In3Mg4 (P6_3/m, #176) was studied in r2SCAN meta-GGA, where its bulk modulus B equals 44 GPa.